{"compound": "RhPb2", "space_group": "#70", "method": "PET-MAD-S 1.6 (machine-learned potential)", "formation energy [eV per atom]": -0.1}
{"compound": "Y2Si2Se7", "space_group": "C2/m", "method": "r2SCAN", "formation energy [eV per atom]": -1.1}
{"compound": "Ca2AlGaN2", "space_group": "#119", "method": "r²SCAN-L", "remark": "doubtful: it includes the strain energy of another functional's geometry", "formation energy [eV per atom]": -0.9}
{"compound": "HfTaO4", "space_group": "#12", "method": "PBEsol", "formation energy [eV per atom]": -3.1}
{"compound": "AuGaSe2", "space_group": "#84", "method": "r2SCAN", "formation energy [eV per atom]": -0.4}
{"compound": "Li2InBS4", "space_group": "#82", "method": "PBEsol", "formation energy [eV per atom]": -0.9}
{"compound": "Zr3Co2Sn3", "space_group": "P-62m", "method": "PET-OMat-S (machine-learned potential)", "formation energy [eV per atom]": -0.4}
{"compound": "NaCaTlSn", "space_group": "#216", "method": "PET-OMat-S (machine-learned potential)", "formation energy [eV per atom]": -0.4}
{"compound": "Hf4C3O", "space_group": "#65", "method": "LDA", "remark": "doubtful: it includes the strain energy of another functional's geometry", "formation energy [eV per atom]": -1.6}
{"compound": "BaMg2LaCu", "space_group": "#123", "method": "AM05", "formation energy [eV per atom]": 0.1}
{"compound": "Hf2IrRhCo2Ga2", "space_group": "#115", "method": "HSE06", "remark": "doubtful: it includes the strain energy of another functional's geometry", "formation energy [eV per atom]": -0.9}
{"compound": "AgAuAl2O4", "space_group": "C2", "method": "r²SCAN+rVV10", "remark": "doubtful: it includes the strain energy of another functional's geometry", "formation energy [eV per atom]": -1.9}
{"compound": "InSb3S2Se2Te2", "space_group": "#8", "method": "r²SCAN+D3(BJ)", "formation energy [eV per atom]": -0.4}
{"compound": "Sc6As4SeS", "space_group": "C2", "method": "r2SCAN", "formation energy [eV per atom]": -1.8}
{"compound": "HI3", "space_group": "#11", "method": "r²SCAN+D3(BJ)", "formation energy [eV per atom]": -0.2}
{"compound": "Pd5PbP", "space_group": "#123", "method": "LAK", "formation energy [eV per atom]": -0.4}